Calculated properties

AgCs2F6Ni (I4/mmm) by r²SCAN+U => theoretical E_g^dir 0.69 eV
BaInTe3Tl3 (Fmm2) by HSE => theoretical E_g^dir 0.63 eV
Cr4FeLiS8 (F-43m) by r²SCAN => largest atomic magnetic moment 3.53 μB, magnetization 0.33 T, energy gain of the FM state over the most stable alternative spin configuration -105.9 meV per magnetic atom
BaMg4PbSb2 (P4/mmm) by HSEsol => average volume per atom 29 Å³/atom
Zn3Al2Te6 (R3) by HSE06 with spin-orbit coupling => HSE06+SOC band gap 2.26 eV, HSE06 spin splitting at the valence band maximum 8 meV, CBM spin splitting (HSE06) 18 meV, valence-band-edge valley splitting calculated with HSE06 0.000 meV, difference between the minimum direct gap and the fundamental gap (HSE06+SOC) 0.08 eV
NaGdS2 (R-3m) by HSE => volumetric mass density 4.34 g/cm^3
CaTm2Se4 (P2/m) by r²SCAN+rVV10 => average volume per atom 27 Å³/atom
CrLi2N2 (Ibam) by r²SCAN => largest atomic magnetic moment 1.07 μB, magnetization 0.00 T, energy gain of the FM state over the most stable alternative spin configuration -96 meV per magnetic atom
Br3Li6N (Fm-3m) by r²SCAN+rVV10 => theoretical band-gap energy 2.8 eV
cubic BH4Rb (F-43m) by HSE => theoretical band-gap energy 7.3 eV
GaRh4SbTi2 (P4/mmm) by r²SCAN => magnetic moment per atom 0.0 μB/atom
Th3Bi4 (I-43d) by r²SCAN => E_f -0.8 eV/atom
As2F3Mn2Ta (C2) by r²SCAN+rVV10 => theoretical band-gap energy 0.9 eV
Ba2MoO6Ta (P4/mmm) by HSE => theoretical E_g^dir 2.29 eV, volumetric mass density 7.85 g/cm^3
BaThTeO6 (P-6c2) by r²SCAN => E_f -2.5 eV/atom
O3W (P21/c) by r²SCAN+rVV10 => bulk modulus B 51 GPa